With PBEsol, we obtain for a N-on-O substitution in rutile hafnia (1 in every 16 substituted) a lattice constant a of 4.856 Å, a length of lattice vector c of 3.221 Å, an average nearest-neighbor distance at the 3-coordinate dopant site of 2.137 Å and a change in average atomic volume of 0.803 %.
With optB86b-vdW, we obtain for a P-on-S substitution (next to 1 Mo and 2 Ta) in a sheet of MoTaS<sub>4</sub> (doped with 6.25% phosphorus) (remark: doubtful) a work function Φ of 6.09 eV.